At the WC level, a thin (110)-oriented layer of BaPdS2 (ca. 11 Å thick, outermost barium exchanged for calcium) shows a calculated bandgap of 0.53 eV.

According to HSE06, a (100)-oriented HfRhAl surface (space group #62) (12.6-Å-thick slab) has a calculated bandgap of 0.00 eV.

According to PBEsol, a (100)-oriented Zr2Te surface (space group #12) (22.8-Å-thick slab) has a calculated bandgap of 0.00 eV.

According to HISS, a (100)-oriented ZnTa2O6 surface (space group #44) (11.3-Å-thick slab) has a calculated bandgap of 5.93 eV. Measurements on bulk ZnTa2O6 (Pbcn) find a band gap of 4.36 eV.

According to GW (G0W0@r2SCAN), ordered Na0.75Li0.25BC (space group #187) has a calculated bandgap of 0.66 eV.

At the HISS level, a (11-20)-oriented ordered Cd0.25Hg0.75S0.5Te0.5 surface (space group #160) (8.7-Å-thick slab) shows a calculated bandgap of 1.89 eV.

According to HISS, a (001)-oriented Ti2Nb surface (space group #139) (4.4-Å-thick slab) has a calculated bandgap of 0.00 eV. Measurements on bulk Ti2Nb (phase not stated) find a band gap of 0 eV (a metal, no gap).

According to r2SCAN+SOC, a (100)-oriented BaMgAg surface (space group #139) (4.7-Å-thick slab) has a calculated bandgap of 0.00 eV.